Computed values

At the HSE06 ΔSCF on r²SCAN+rVV10 geometries level, a C atom (in C5H8O2; bonded to O and 2 C, and to C of the surface) of reacted acetylacetone (enol) (turned into C6H11O2 (with CH3 from the slab, on Si)) on α-cristobalite SiO2(101) with 2.4 OSiMe3 and 2.4 OH per nm² (coverage 0.61 per nm²) (remark: not checked against measurements; one of several forms of this termination; other products may be lower) shows a core-level C 1s binding-energy shift (relative to C bonded to O and 2 C in gaseous Hacac, 1.31, 1.38 and 1.49 Å from its heavy neighbours) of -1.42 eV.
According to RPBE ΔSCF on r²SCAN+rVV10 geometries, a C atom (bonded to 3 H and C; one of 2 alike) of intact adsorbed acetone on pristine ruthenium (0001) substrate (0.99 nm⁻² coverage) (remark: not checked against measurements) has a core-level C 1s binding-energy shift (relative to C bonded to 3 H and C in gaseous acetone, after adding the adsorbate-free surface's work function) of -1.78 eV.
At the HSE06 ΔSCF on r²SCAN+rVV10 geometries level, a C atom (bonded to 2 H, N and C; one of 3 alike) of intact adsorbed Hf(NEtMe)4 on bare monoclinic HfO2(-111) (coverage 0.76 per nm²) (remark: not checked against measurements) shows a core-level C 1s binding-energy shift (relative to C bonded to 2 H, N and C in gaseous Hf(NEtMe)4) of -0.35 eV.
At the HSE06 ΔSCF on r²SCAN geometries level, C on Al's site next to a vacancy of O in alpha-Al2O3 in R-3c (charge +1, atom: C with 2 O at 1.34 to 1.35 Å, part of the defect) (remark: such values missed their lab check) shows a core-level C 1s binding-energy shift (relative to C on Al's site at charge +1) of -3.33 eV.